Simulation summary

Formula, Symmetry, Case, Functional, Remark, Result
bare Mo(110) slab, -, "surface Mo atom (bonded to 10 Mo, and to C and O of the adsorbate; level with the adsorbate-free surface's top heavy atom; one of 3 alike) beside the adsorbed product of the step CoCp(CO)2 → Co(C5H5)(CO)* + CO*, θ = 0.89 nm⁻²", r2SCAN on r2SCAN+rVV10 geometries, the product may have lower forms, "initial-state Bader charge of Mo (no core hole) 0.26 e; net Bader charge of the core-ionized molybdenum atom, core-hole charge included -0.18 e; max–min spread in initial-state Mo 3d5/2 chemical shifts among like atoms 0.13 eV"
vacuum-separated Hf₀.₅Zr₀.₅O₂ (001) slab containing 6 cation layers and constructed from the monoclinic structure (space group P21/c), -, "interleaved Hf and Zr planes, each face modified by 1 replacement(s) of one O with 2 F per 27 Å² cell", PBEsol on r2SCAN+rVV10 geometries, not checked against measurements, "surface energy (mean of both faces, relative to the crystal and free HF and H2O at 0 K) 0.01 J m⁻²; formation energy relative to bulk monoclinic P21/c and gas-phase HF and H₂O at 0 K 4.4 meV per cation; bulk energy of the parent phase with respect to monoclinic P21/c bulk 0.1 meV per cation; ΔE_rxn per O exchanged for 2 F (clean-slab reference, HF consumed, H₂O formed, negative if favored) -2.663 eV; absolute electrostatic potential energy difference between the vacuum regions on either side of the slab 0.07 eV"
N₂O(ads) → N₂(ads) + O(ads) on the Rh(111) surface, -, -, r2SCAN+rVV10//rev-vdW-DF2, the same calculation in rev-vdW-DF2 missed its lab check; the slab's lower magnetic state isn't used, Ea from the adsorbed reactant 0.24 eV; transition-state energy relative to the gas-phase reactant -0.55 eV
Ru(0001) (clean surface), -, "reaction Hf(MeCp)2Me(OMe) → C14H19HfO* + H* (by C-H scission; Hf(MeCp)2Me(OMe) = methoxo(methyl)bis(methylcyclopentadienyl)hafnium) at a full inhibitor layer of trimethoxy(propyl)silane (bound by Si(nPr)(OMe)3 → SiC6H15O3* + ½ H2; 1.9 per nm²), 1.57 nm² surface unit cell", r2SCAN+rVV10, not checked against measurements, "transition-state energy relative to the separated reactants 1.36 eV; energy barrier with respect to the adsorbed state 2.17 eV; ΔE‡ shift of the TS level by the inhibitor (inhibited − uninhibited, best site on each) 3.69 eV"
gaseous Ga(NH2)2, -, name: diamidogallium, binary-encounter-Bethe (BEB) theory on Hartree-Fock orbitals with an ωB97M-V threshold, not checked against measurements, ⟨σ_ion v⟩ for Maxwellian electrons at kT_e = 2 eV 3.9e-16 m³/s; ⟨σ_ion v⟩ for Maxwellian electrons at kT_e = 3 eV 2.5e-15 m³/s; ⟨σ_ion v⟩ for Maxwellian electrons at kT_e = 5 eV 1.3e-14 m³/s; ⟨σ_ion v⟩ for Maxwellian electrons at kT_e = 10 eV 6e-14 m³/s
free pair of neutral gallium and tungsten atoms, -, "lowest-lying state found, measured from the free-atom dissociation limit", scalar-relativistic CCSD(T), not checked against measurements, interaction energy ΔE_int at 0.9 Å 273.0 eV
the gas-phase ion-pair formation e⁻ + TaCl4(OMe) → TaCl4⁻ + OCH3⁺ (rearranged) + e⁻, -, -, PBE0-D3(BJ)//ωB97X-D3(BJ), not checked against measurements; a ground state's spin is unsure, thermochemical threshold at 0 K 9.49 eV
a-HfO₂ with a surface OH coverage of 6.7 per nm², -, "reaction [C4H9O3P]H* + MoO2Cl2 → [C4H9O3P]MoO2Cl* + HCl at a full inhibitor layer of butylphosphonic acid (bound by BuPO3H2 + OH* → PC4H10O3* + H2O; 3.3 per nm²), A = 1.19 nm², P = 10 Pa", transition-state theory on rev-vdW-DF2//r2SCAN+rVV10, not checked against measurements; an unconfirmed saddle; one patch of a glass that a learned potential made; with estimated vibrations, "activation energy of the reaction from the adsorbed state, from the local Arrhenius slope at 400 °C 0.77 eV; log10 of the rate constant from the adsorbed state in s⁻¹ at 400 °C 7.5; log10 of the backward rate constant (s⁻¹) at 400 °C 9.9; log10 of the reaction probability at 400 °C -7.1"
"protonolysis intermediate (MoO₂I₂ + N₂H₄ → MoO₂(NH₂NH)I + HI, gas phase)", -, "2S + 1 = 1, sole reacting bonds: old H-N, new Mo-N", ωB97X-D3(BJ), -, d(H–I) for the bond formed by the reaction 2.28 Å; Mayer bond order for the hydrogen–iodine bond established in the course of the reaction 0.30
GaAs, F-43m, "Si substituting for Ga at an intrinsic stacking fault (ISF) on (111), defect charge of +1", PBEsol on rescaled r2SCAN geometries (VASP), not checked against measurements; uncertain by about 0.005 eV from the potential step across the fault, "dopant segregation energy at the site closest to the fault plane, taken from the side of the polar fault with the lower dopant energy, negative values meaning segregation is favored -0.010 eV; dopant segregation energy at the most favorable site near the fault, taken from the side of the polar fault with the lower dopant energy, negative values meaning segregation is favored -0.014 eV"
a-Al₂O₃ with a surface OH coverage of 7.2 per nm², -, "reaction O-H* + MoO2Cl2 → O-MoO2Cl* + HCl at a full inhibitor layer of hexamethyldisilazane (bound by SiMe3(NHSiMe3) + H* → SiC3H9* + SiC3H11N; 2.7 per nm²), less one molecule per cell,, A = 1.11 nm², P = 10 Pa", transition-state theory on r2SCAN+rVV10, not checked against measurements; one patch of a glass that a learned potential made; the slab has a lower form; with estimated vibrations, "activation energy of the reaction from the adsorbed state, from the local Arrhenius slope at 400 °C 1.18 eV; base-10 logarithm of the Arrhenius A factor for reaction from the adsorbed precursor state in s⁻¹ at 400 °C 13.2; log10 of the rate constant from the adsorbed state in s⁻¹ at 400 °C 4.4; log10 of the backward rate constant (s⁻¹) at 400 °C 8.7; Arrhenius activation energy for desorption of the gaseous product at 400 °C 0.37 eV; log10 A (s⁻¹) for desorption of the gaseous product at 400 °C 15.6"
gas-phase dissociative ionization e⁻ + SnMe(SiH3) → Sn(SiH3)⁺ + CH3 + 2 e⁻, -, -, ωB97M-V//ωB97X-D3(BJ), not checked against measurements, thermochemical threshold at 0 K 9.39 eV